According to PBEsol, strontium dialuminate (C2/c, #15) (biaxial ε∥ = +2%, (001) plane) has a static k value of 10.